Computed values

Ga₄PNSb₂ (Pmm2) was studied in PBEsol, where its bulk modulus equals 70 GPa.
ordered Hf₁.₅Zr₀.₅Mo₃Cr (R3m) was studied in PBEsol, where its bulk modulus equals 207 GPa.
Sr4BaTe5 (I4/mmm) was studied in PBEsol, where its bulk modulus equals 35 GPa.
Within SevenNet-l3i5 (machine-learned potential), SrPt₂Ag₃ (P6/mmm) is found to have a bulk modulus of 86 GPa.
Within PET-MAD-S 1.6 (machine-learned potential), TaW₂MoP₄ (Pmm2) is found to have a bulk modulus of 214 GPa.
AuAg₂Zn (P4/mmm) was studied in HSE06, where its bulk modulus equals 105 GPa.
Nb₂Ag (P4/nmm) was studied in HSE06, where its bulk modulus equals 159 GPa.
Y₂AlN₃ (P-3m1) (on the lattice of Sc2AlN3) was studied in PET-MAD-S 1.6 (machine-learned potential), where its bulk modulus equals 358 GPa.
PdTe₂Se₃ (Pm) was studied in PBEsol, where its bulk modulus equals 47 GPa.
Within PBEsol, BaSr3Sn4O12 (P4/mmm) is found to have a bulk modulus of 156 GPa.
Within PBEsol, Zr₂TaSi₂ (P4/mbm) is found to have a bulk modulus of 168 GPa.
ordered Cd₀.₇₅Hg₀.₂₅S₀.₇₅Te₀.₂₅ (Cm) was studied in Stillinger-Weber (force field), where its bulk modulus equals 57 GPa.
Ba₄NiZn (P4/mmm) was studied in PBEsol, where its bulk modulus equals 17 GPa.
Cd2Hg2SSe3 (P3m1) was studied in PET-OMAD-S (machine-learned potential), where its bulk modulus equals 52 GPa.
LaGd₃Y₄Bi₄ (C2/m) was studied in SevenNet-0 (machine-learned potential), where its bulk modulus equals 57 GPa.
SrScAl₂ (Amm2) was studied in PBEsol, where its bulk modulus equals 42 GPa.
Ti2W5 (R-3m) was studied in EAM (force field), where its bulk modulus equals 220 GPa.
Within PET-OMAD-S (machine-learned potential), GaAl₂B₂Sb₅ (Imm2) is found to have a bulk modulus of 65 GPa.
Within PBEsol, ordered SrAuAs₀.₇₅P₀.₂₅ (Imm2) is found to have a bulk modulus of 44 GPa.
Zr₂AgCu (P4mm) was studied in PBEsol, where its bulk modulus equals 124 GPa.
Mg₆AlGe (P4/mmm) was studied in PBEsol, where its bulk modulus equals 48 GPa.
Within PET-OMAD-S (machine-learned potential), InAl2P2As (I-4m2) is found to have a bulk modulus of 71 GPa.
Within MACE-MPA-0 (machine-learned potential), SrCu₄Ag (R3m) is found to have a bulk modulus of 57 GPa.
Within PBEsol, ordered Ta₀.₅Nb₀.₅MoC (P3m1) is found to have a bulk modulus of 268 GPa.
PtAgCuAl₃ (Pmm2) was studied in PBEsol, where its bulk modulus equals 115 GPa.
Within PBEsol, MgPbSe₂ (P-3m1) is found to have a bulk modulus of 58 GPa.
Within PET-OMAD-S (machine-learned potential), ordered Mo₀.₅W₀.₅Se₃ (C2/m) is found to have a bulk modulus of 75 GPa.
CuAsN₂ (I-42d) was studied in PET-OMAD-S (machine-learned potential), where its bulk modulus equals 161 GPa.
RbRhTe₂ (R-3m) was studied in PBEsol, where its bulk modulus equals 45 GPa.
Within PBEsol, Cu6GaGe (P-6m2) is found to have a bulk modulus of 150 GPa.
ordered Mg₀.₃₇₅Zn₀.₆₂₅S₀.₈₇₅Se₀.₁₂₅ (P3m1) was studied in PBEsol, where its bulk modulus equals 68 GPa.
Within PBEsol, CdTe₅ (P2/m) is found to have a bulk modulus of 45 GPa.